Computed values

## ordered Al$_{0.75}$In$_{0.25}$N (Pm$\bar{3}$m, no. 221), -3% uniaxial deformation along [110]
DFT (LDA) results
calculated direct band gap: 3.302 eV

## Hg5Se4Te (I-4m2)
PET-OMAD-S (machine-learned potential) results
polycrystalline shear modulus in the Voigt-Reuss-Hill approximation: 12.39 GPa
Young's modulus (Voigt–Reuss–Hill average): 34.18 GPa
single-crystal elastic constant C11: 70.29 GPa
single-crystal elastic constant C12: 29.54 GPa
single-crystal elastic constant C13: 42.89 GPa
single-crystal elastic constant C33: 54.83 GPa